DFT results

| Crystal | Symmetry | Functional | Result |
|---|---|---|---|
| dry ice (carbon dioxide) | - | r2SCAN meta-GGA | net moment 0.00 μB per atom |
| BaAgP | P-6m2 | GGA-PBEsol | energy of formation -0.77 eV per atom |
| Ni3Os3BeSi2 | P-62m | the learned potential PET-OMATPES, at its own relaxed structure and not DFT's | volume in a learned potential, at its own relaxed structure 11.55 Å³ per atom; formation energy in a learned potential, at its own relaxed structures -0.223 eV per atom; energy above rivals in a learned potential, at its own relaxed structures 159 meV per atom |
| LiFePO5 | C2/m | r2SCAN+U | largest atomic moment 3.73 μB; magnetisation 0.00 T; lead of parallel spins over the best other order -61 meV per magnetic atom |